DFT results

With HSE03, we obtain for trigonal InSiTe3 (P-31m) (+3% shear, axes [11-20] and [1-100]) an onset of strong absorption (10 per μm) of 1.715 eV, a reflectance at 589 nm of 35.88 %, a refractive index at 589 nm of 3.776, an extinction coefficient at 589 nm of 0.865, a refractive index at 193 nm of 1.570 and an extinction coefficient at 193 nm of 2.645. With TASK, we obtain for tetragonal MoO12W3 (I4mm) (+2.4% [100] uniaxial strain) an onset of strong absorption (10 per μm) of 2.327 eV, a reflectance at 589 nm of 24.12 %, a refractive index at 589 nm of 2.901, a refractive index at 193 nm of 1.281 and an extinction coefficient at 193 nm of 1.176. With TASK, we obtain for Rb2Ag2ZrSe4 (C222) an onset of strong absorption (10 per μm) of 3.496 eV, a reflectance at 589 nm of 14.52 %, a refractive index at 589 nm of 2.231, an extinction coefficient at 589 nm of 0.000, a refractive index at 193 nm of 1.851 and an extinction coefficient at 193 nm of 0.784. With DSH, we obtain for HfZrSi2O8 (P-42m) an onset of strong absorption (10 per μm) of 7.101 eV, a reflectance at 589 nm of 10.74 %, a refractive index at 589 nm of 1.975, an extinction coefficient at 589 nm of 0.000, a refractive index at 193 nm of 2.276 and an extinction coefficient at 193 nm of 0.124. Calculations on monoclinic CaO8Sb4Sr (Cm) with rev-vdW-DF2 yield an onset of strong absorption (10 per μm) of 3.142 eV, a reflectance at 589 nm of 16.87 %, a refractive index at 589 nm of 2.394, an extinction coefficient at 589 nm of 0.000, a refractive index at 193 nm of 1.882 and an extinction coefficient at 193 nm of 1.080. With evGW0@r2SCAN, we obtain for orthorhombic BaO8Sr3 (Pmm2) (+2.25% shear, axes [001] and [100]) an onset of strong absorption (10 per μm) of 7.213 eV, a reflectance at 589 nm of 5.261 %, a refractive index at 589 nm of 1.595, an extinction coefficient at 589 nm of 0.000, a refractive index at 193 nm of 1.792 and an extinction coefficient at 193 nm of 0.124. Calculations on orthorhombic Hf3O9Pb2Sn (Cmmm) (using the Pb2SnTi3O9 cell parameters) with PBEsol yield an onset of strong absorption (10 per μm) of 3.143 eV, a reflectance at 589 nm of 25.07 %, a refractive index at 589 nm of 2.996, an extinction coefficient at 589 nm of 0.158, a refractive index at 193 nm of 2.532 and an extinction coefficient at 193 nm of 1.782. With M11, we obtain for β-AgBiSe2 an onset of strong absorption (10 per μm) of 5.749 eV, a reflectance at 589 nm of 25.39 %, a refractive index at 589 nm of 3.031, an extinction coefficient at 589 nm of 0.000, a refractive index at 193 nm of 6.617 and an extinction coefficient at 193 nm of 2.367. With PBE0, we obtain for TiZr2S5Se (Cm) (-1.5% biaxial strain in the (001) plane) an onset of strong absorption (10 per μm) of 2.512 eV, a reflectance at 589 nm of 31.23 %, a refractive index at 589 nm of 3.533, an extinction coefficient at 589 nm of 0.045, a refractive index at 193 nm of 2.437 and an extinction coefficient at 193 nm of 1.536. With HSE06, we obtain for 2H-Te2W (at 3 GPa) an onset of strong absorption (10 per μm) of 1.833 eV, a reflectance at 589 nm of 43.48 %, a refractive index at 589 nm of 4.602, an extinction coefficient at 589 nm of 1.090, a refractive index at 193 nm of 1.660 and an extinction coefficient at 193 nm of 2.672. In the lab, BiVO4 (phase not stated) shows a refractive index of 2.45 (single crystal, at 670 nm, mean refractive index). Calculations on tetragonal scheelite BiVO4 (I41/a) with PBEsol yield an onset of strong absorption (10 per μm) of 2.142 eV, a reflectance at 589 nm of 30.93 %, a refractive index at 589 nm of 3.467, a refractive index at 193 nm of 2.211 and an extinction coefficient at 193 nm of 1.975. Calculations on tetragonal HfO8Ti3 (P422) (using the HfZr3O8 cell parameters) with PBEsol yield an onset of strong absorption (10 per μm) of 2.713 eV, a reflectance at 589 nm of 26.43 %, a refractive index at 589 nm of 3.088, an extinction coefficient at 589 nm of 0.281, a refractive index at 193 nm of 1.780 and an extinction coefficient at 193 nm of 1.978.